Computed values

formula	symmetry	case	functional	remark	result
cubic diamond (C)	-	B_C-B_C, lowest formation energy configuration for each q	r2SCAN	-	Ω_rel at q = 0 4.2 Å3; slope of the defect formation energy versus biaxial strain in the (001) plane (tensile positive) for charge state 0 -213 meV/%; strain derivative of the defect formation energy for uniaxial stress along [110] (tensile strain positive), charge state 0, minimum over defect orientations -131 meV/%; rate of change of the formation energy with uniaxial-stress tensile strain along [110], q = 0, highest value over orientations -79 meV/%
monoclinic HfO2	-	W_i, most stable configuration on the diffusion path	r2SCAN	a rival form or path lies close; a doubtful electronic state; not checked against measurements	relaxation volume in charge state +2 with the Fermi level at the valence band maximum 13.9 Å3; relaxation volume in charge state +2 with the Fermi level at the conduction band minimum 15.7 Å3
Al3Sc	Pm-3m, cubic	F diffusing interstitially, F surrounded by 3 Al and 2 Sc at the rate-determining saddle point for three-dimensional diffusion	r2SCAN	rough, from a coarse k-mesh	defect relaxation volume 13.6 Å3
4H-SiC	-	P_C-P_Si, lowest formation energy configuration for each q	r2SCAN	the pair may not be bound; not checked against measurements	relaxation volume in charge state +2 with the Fermi level at the valence band maximum 9.8 Å3; relaxation volume in charge state +2 with the Fermi level at the conduction band minimum 10.5 Å3; ∂E^f/∂ε_biax, (001) plane, tensile ε > 0, q = +2, EF = VBM -321 meV/%; strain derivative of the defect formation energy for uniaxial stress along [100] (tensile strain positive), charge state +2, EF at the VBM, minimum over defect orientations -131 meV/%; formation energy change per unit tensile strain under [100] uniaxial stress, highest value over orientations, q = +2, EF at the valence band maximum -124 meV/%
InGaZnO4	P2/m, monoclinic	Ag_Ga, ordered cation arrangement, most stable geometry at each charge q	HSEsol	not checked against measurements	Ω_rel at q = 0 6.1 Å3; slope of the defect formation energy versus biaxial strain in the (001) plane (tensile positive) for charge state 0 -165 meV/%; ∂E_form/∂ε for [100] uniaxial loading with free lateral relaxation, tensile strain positive, charge 0 -45 meV/%
monoclinic Ga2O3	-	Mg_Ga, lowest formation energy configuration for each q	HSEsol	not checked against measurements	relaxation volume in charge state +1 with the Fermi level at the valence band maximum 5.5 Å3; relaxation volume in charge state +1 with the Fermi level at the conduction band minimum 12.6 Å3
MnP-type NiSi	-	C_i, most stable configuration on the diffusion path	PBEsol	a rival form or path lies close; not checked against measurements	defect relaxation volume 9.2 Å3
CuAl2	I4/mcm, tetragonal	Va_Cu	r2SCAN	-	relaxation volume in a 96-site supercell -5.7 Å3
wurtzite GaN	P63mc	P on N's site next to a vacancy of Ga, in its lowest form at each charge	DD-r²SCAN	not checked against measurements	relaxation volume in charge state -3 with the Fermi level at the valence band maximum 12.4 Å3; relaxation volume in charge state -3 with the Fermi level at the conduction band minimum -5.7 Å3; ∂E^f/∂ε_biax, (001) plane, tensile ε > 0, q = -3, EF = VBM -148 meV/%; strain derivative of the defect formation energy for uniaxial stress along [100] (tensile strain positive), charge state -3, EF at the VBM, minimum over defect orientations -67 meV/%; formation energy change per unit tensile strain under [100] uniaxial stress, highest value over orientations, q = -3, EF at the valence band maximum -41 meV/%
Si	-	W_i, lowest formation energy configuration for each q	HSE06	-	Ω_rel at q = 0 2.4 Å3; slope of the defect formation energy versus biaxial strain in the (001) plane (tensile positive) for charge state 0 -18 meV/%; ∂E_form/∂ε for [110] uniaxial loading with free lateral relaxation, tensile strain positive, charge 0 -9 meV/%
α-Al2O3	-	In_i, most stable configuration on the diffusion path	PBEsol	not checked against measurements	relaxation volume in charge state +3 with the Fermi level at the valence band maximum 23.0 Å3; relaxation volume in charge state +3 with the Fermi level at the conduction band minimum 47.6 Å3
m-ZrO2	-	F_O-Va_Zr, lowest formation energy configuration for each q	DD-r²SCAN	not checked against measurements	relaxation volume in charge state -3 with the Fermi level at the valence band maximum 9.0 Å3; relaxation volume in charge state -3 with the Fermi level at the conduction band minimum 8.0 Å3; ∂E^f/∂ε_biax, (001) plane, tensile ε > 0, q = -3, EF = VBM -179 meV/%; dE^f/dε under [100] uniaxial tension, charge state -3, EF = EV -160 meV/%
beta-Si3N4	P6_3/m, hexagonal	P_Si-P_Si, lowest formation energy configuration for each q	r2SCAN	not checked against measurements	Ω_rel at q = 0 -1.3 Å3; slope of the defect formation energy versus biaxial strain in the (001) plane (tensile positive) for charge state 0 -92 meV/%; strain derivative of the defect formation energy for uniaxial stress along [100] (tensile strain positive), charge state 0, minimum over defect orientations -56 meV/%; rate of change of the formation energy with uniaxial-stress tensile strain along [100], q = 0, highest value over orientations 16 meV/%
NbAl3	I4/mmm, tetragonal	O diffusing interstitially, O adjacent to 3 Al at the highest saddle for diffusion parallel to the (001) plane	r2SCAN	rough, from a coarse k-mesh	defect relaxation volume 8.9 Å3
AlN	-	Cd_Al, lowest formation energy configuration for each q	DD-r²SCAN	not checked against measurements	relaxation volume in charge state +1 with the Fermi level at the valence band maximum 10.4 Å3; relaxation volume in charge state +1 with the Fermi level at the conduction band minimum 17.4 Å3; ∂E^f/∂ε_biax, (001) plane, tensile ε > 0, q = +1, EF = VBM -134 meV/%; strain derivative of the defect formation energy for uniaxial stress along [100] (tensile strain positive), charge state +1, EF at the VBM, minimum over defect orientations -88 meV/%; formation energy change per unit tensile strain under [100] uniaxial stress, highest value over orientations, q = +1, EF at the valence band maximum -28 meV/%
quartz (SiO2)	P3_221, trigonal	F_O-Va_O, lowest formation energy configuration for each q	DD-r²SCAN	not checked against measurements	Ω_rel at q = 0 0.1 Å3